Computed values

Cl/NH-terminated β-Si₃N₄(0001) (6.0 Cl/nm², 6.0 NH/nm²), etch step (*N)SiCl3 + HCl(g) + H2O(g) → *NH + H2O(g) + SiCl4(g) (HCl breaking the last Si-N back bond, with H2O as the proton's relay; once the site has reacted with 2 HCl), 1.50 nm² supercell by RPBE//r²SCAN+rVV10 (remark: not checked against measurements; includes the strain of a crowded layer) → simultaneous adsorption energy of both reactant molecules (below zero when bound) 0.03 eV, reaction energy from separated reactants to separated products -1.97 eV, reaction energy before product desorption (relative to isolated reactants) -1.90 eV, desorption energy E_des of both gas-phase products -0.08 eV
Si0.5Ge0.5(100), with OH on each dimer's Si and H on its Ge, on alternate sides of the row, etch step (*Ge)2(*GeH)Si(OH) + HF(g) + H2O(g) → (*Ge)2SiF(OH) + *GeH2 + H2O(g) (HF breaking the Si-Ge dimer bond, with H2O as the proton's relay), at the Si that starts bonded to O at 1.66, Ge at 2.39, Ge at 2.39 and Ge at 2.46 Å, whose 2.46 Å bond breaks, 1.22 nm² cell by rev-vdW-DF2//r²SCAN+rVV10 (remark: not checked against measurements; one random arrangement of the alloy) → simultaneous adsorption energy of both reactant molecules (below zero when bound) -1.21 eV, reaction energy from separated reactants to separated products -1.24 eV, reaction energy from separated reactants to separated products at the most favorable site found -1.31 eV, reaction energy before product desorption (relative to isolated reactants) -1.49 eV, energy required to desorb the volatile reaction product 0.25 eV
GaN(10-10) surface passivated with one fluorine atom on every top-layer gallium and one hydrogen atom on every top-layer nitrogen, etch step *GaF + *NH + HF(g) + HF(g) → *GaF-F + *NH-H + HF(g) (HF splitting its H-F bond over GaF and NH, with a second HF as the proton's relay), 0.99 nm² supercell by HSE06-D3(BJ)//r²SCAN+rVV10 (remark: not checked against measurements) → simultaneous adsorption energy of both reactant molecules (below zero when bound) -1.05 eV, reaction energy from separated reactants to separated products 1.58 eV, reaction energy from separated reactants to separated products at the most favorable site found 0.92 eV, reaction energy before product desorption (relative to isolated reactants) 1.15 eV
Si(110), with one H on each top Si atom, etch step (*Si)(*SiH)Si(OH)2 + H2O(g) + NH3(g) → (*SiH)Si(OH)3 + *SiH + NH3(g) (H2O breaking the Si-Si back bond, with NH3 as the proton's relay; once the site has reacted with 1 H2O), 1.25 nm² cell by HSE06-D3(BJ)//r²SCAN+rVV10 with a CCSD(T) cluster correction (remark: not checked against measurements) → simultaneous adsorption energy of both reactant molecules (below zero when bound) -0.89 eV, reaction energy from separated reactants to separated products -1.55 eV, reaction energy before product desorption (relative to isolated reactants) -1.63 eV, energy required to desorb the volatile reaction product 0.08 eV
Ge(110) with a monolayer of H (one on each outermost Ge atom), etch step (*Ge)(*GeH)GeF2 + HF(g) + HF(g) → (*Ge)GeF3 + *GeH2 + HF(g) (HF breaking the Ge-Ge chain bond, with a second HF as the proton's relay; once the site has reacted with 1 HF), 1.36 nm² supercell by HSE06-D3(BJ)//r²SCAN+rVV10 (remark: not checked against measurements) → simultaneous adsorption energy of both reactant molecules (below zero when bound) -0.77 eV, reaction energy from separated reactants to separated products 0.42 eV, reaction energy from separated reactants to separated products at the most favorable site found 0.19 eV, reaction energy before product desorption (relative to isolated reactants) 0.04 eV
α-cristobalite SiO2(101) with 4.9 single silanols per nm², etch step (*O)SiF(CH3)2 + HF(g) + H2O(g) → *OH + H2O(g) + SiF2(CH3)2(g) (HF breaking the last Si-O back bond, with H2O as the proton's relay), 1.63 nm² cell by r²SCAN+rVV10 (remark: not checked against measurements) → simultaneous adsorption energy of both reactant molecules (below zero when bound) -1.41 eV, reaction energy from separated reactants to separated products -0.06 eV, reaction energy before product desorption (relative to isolated reactants) -1.32 eV, desorption energy E_des of both gas-phase products 1.25 eV
fluorinated bixbyite Y2O3(111), with 9.3 F per nm², etch step *YF3 + *O + HF(g) + HF(g) → *YF3-F + *O-H + HF(g) (HF splitting its H-F bond over YF3 and O, with a second HF as the proton's relay), 1.94 nm² cell by rev-vdW-DF2//r²SCAN+rVV10 (remark: not checked against measurements; the surface has many forms, and lower ones may exist) → simultaneous adsorption energy of both reactant molecules (below zero when bound) -1.34 eV, reaction energy from separated reactants to separated products 0.17 eV, reaction energy before product desorption (relative to isolated reactants) -0.86 eV
amorphous Si₂N₂O surface with 1.7 NH₂/nm², 3.4 OH/nm² and 3.4 NH/nm², etch step (*NH)2(*O)Si(OH) + H2O(g) + H2O(g) → (*NH)(*O)Si(OH)2 + *NH2 + H2O(g) (H2O breaking the Si-N back bond, with a second H2O as the proton's relay), at the silicon atom that originally has 1.62 and 1.66 Å Si-O bonds and 1.70 and 1.73 Å Si-N bonds, losing the 1.73 Å bond, 1.18 nm² per cell by RPBE//r²SCAN+rVV10 (remark: not checked against measurements; one patch of a glass that a learned potential made; one site of one small amorphous model; the surface is metastable, as it has a lower form) → simultaneous adsorption energy of both reactant molecules (below zero when bound) -0.65 eV, reaction energy from separated reactants to separated products at the most favorable site found -0.27 eV
fluorinated wurtzite ZnO(0001), with 5.6 bridging F per nm², etch step *ZnF2 + *O + HF(g) + H2O(g) → *ZnF2-F + *O-H + H2O(g), where F is shared with Zn and Zn (HF splitting its H-F bond over ZnF2 and O, with H2O as the proton's relay), 1.08 nm² cell by ωB97M-V//r²SCAN+rVV10 (remark: not checked against measurements; the polar slab has an unscreened field) → joint adsorption energy of both molecules prior to reaction, with negative values for bound states -1.98 eV, reaction energy from the separated reactants to the separated products, at the best site found -0.91 eV
fluorinated rutile TiO2(110), with 5.2 terminal F and 5.2 bridging F per nm², etch step *TiF2 + *O + HF(g) + H2O(g) → *TiF2-F + *O-H + H2O(g) (HF splitting its H-F bond over TiF2 and O, with H2O as the proton's relay), at a site where one Ti atom starts bonded to O at 1.86, O at 1.90, O at 1.90, O at 2.02, F at 1.97, F at 1.97 Å, 1.15 nm² cell by RPBE//r²SCAN+rVV10 (remark: not checked against measurements; sensitive to the slab's thickness; the surface is metastable, as it has a lower form) → joint adsorption energy of both molecules prior to reaction, with negative values for bound states -0.20 eV, reaction energy from the separated reactants to the separated products 1.07 eV
fluorinated α-Al₂O₃(1-102) with 8.2 terminal and 8.2 bridging F per nm², etch step *AlF + *O + HF(g) + HF(g) → *AlF-F + *O-H + HF(g), where F is shared with Al (HF splitting its H-F bond over AlF and O, with a second HF as the proton's relay), at a site with one Al that starts bonded to O at 1.83, O at 1.85, O at 1.88, O at 1.94, O at 2.00 and F at 1.93 Å, 1.22 nm² cell by rev-vdW-DF2//r²SCAN+rVV10 (remark: not checked against measurements; the surface is metastable, as it has a lower form) → simultaneous adsorption energy of both reactant molecules (below zero when bound) -1.99 eV